{"compound": "3C-SiC", "space_group": "F-43m", "system": "Fe on C's site, charge +1, 1 unpaired electron, Fe relaxed off the site, like an interstitial beside a vacancy", "method": "HSE06", "remark": "from a small supercell, whose images affect the defect strongly", "on-site IFC of Fe (softest axis) [eV/Å²]": 9.4, "intermediate principal value of the onsite force-constant tensor Φ_ii of the iron atom [eV/Å²]": 20.6, "on-site IFC of Fe (stiffest axis) [eV/Å²]": 28.4}